DFT results

formula; case; method; quadrupole coupling eQVzz/h of ³³S [MHz]; net spin on the atom (in its Voronoi cell) [electrons]
wurtzite gallium nitride; S–vacancy complex (S_{N}–V_{N}), charge +1, spin 1/2, about C1 symmetry, nucleus: S with 4 Ga at 2.26 to 2.34 Å, part of the defect, 3.61 Å from the atom with the most spin; DD-PBE0 on HSE06 geometries; -3.41; 0.001